Calculated properties

Task: estimate the r²SCAN result for ordered Ge0.25Si0.75 (Cmcm) (-0.75% (001) biaxial strain).
Answer: calculated smallest direct gap 0.750 eV